DFT results

amorphous HfO2 with 6.7 OH per nm², reaction O-H* + ZnEt2 → O-ZnEt* + C2H6 (first ligand exchange), 1.19 nm² cell / transition-state theory on RPBE//r2SCAN+rVV10 (remark: r2SCAN+rVV10 missed its lab check on barriers; one patch of a glass that a learned potential made) / log rate (base 10, s⁻¹ per free site) with the gas at 1 Torr as the initial state, at 100 °C: -10.7 / log rate (base 10, s⁻¹ per free site) with the gas at 1 Torr as the initial state, at 200 °C: -8.5 / log rate (base 10, s⁻¹ per free site) with the gas at 1 Torr as the initial state, at 300 °C: -7.0 / log rate (base 10, s⁻¹ per free site) with the gas at 1 Torr as the initial state, at 400 °C: -6.0
amorphous indium gallium zinc oxide with an atomic ratio of In:Ga:Zn = 3:2:1, O atom (bonded to 2 In and 1 Ga at 1.81 to 2.17 Å), defect-free, quenched sample 7 / r2SCAN with semicore states (remark: such values missed their lab check; a learned potential made the glass) / nuclear quadrupole coupling constant C_Q of ¹⁷O: 5.63 MHz
MgZnO2 [Pmc21], Na on Zn's site, an ordered alloy / DFT-HSE06 (remark: a charge may not be stable; a further charge may be stable; not checked against measurements) / highest stable defect charge state: 1 e
IrAl3 [P63/mmc], Na3As-type structure, in tension along [0001], other stresses relaxed / DFT-r2SCAN / volumetric strain at a tensile strain of 1%: 0.8 % / volumetric strain at a tensile strain of 2.5%: 2.0 % / volumetric strain at a tensile strain of 5%: 3.9 % / volumetric strain at a tensile strain of 7.5%: 6.0 % / volumetric strain at a tensile strain of 10%: 7.9 % / volumetric strain at a tensile strain of 12.5%: 10.0 %